Q: What does LDA give for Ta<sub>2</sub>WMo<sub>3</sub> [P4/mmm]?
A: The electronic density of states near the Fermi level (within about 0.2 eV) is 0.485 states/eV per atom.

Task: estimate the HSE06 result for ZnCdP<sub>4</sub> [Pc].
Answer: calculated energy gap 2.13 eV